gas-phase dissociation InMe(hfac) → InMe + hfac, hfac: hexafluoroacetylacetonato | ωB97M-V//ωB97X-D3(BJ) (remark: not checked against measurements) | dissociation energy at 0 K: 2.70 eV